Computed values

formula & space group & functional & density of electronic states g(E) within roughly 0.4 eV on either side of the Fermi level [states/eV per atom] \\
\hline
MgAgCa$_2$ & P2$_1$/m, no. 11 & DFT-PBEsol & 0.767 \\